Simulation summary

[r2SCAN meta-GGA] Ca2InSnN (P4/mmm): imaginary part of the dielectric constant due to interband transitions at 3 eV = 8.7, imaginary part of the dielectric constant due to interband transitions at 5 eV = 6.2
[r2SCAN meta-GGA] ScRe2O6 (P21/c): G = 121 GPa, Young's modulus of elasticity = 312 GPa, ν = 0.29, density = 8.51 g cm⁻³, incompressibility K = 249 GPa, universal anisotropy index (5G_V/GR + KV/KR − 6) = 2.0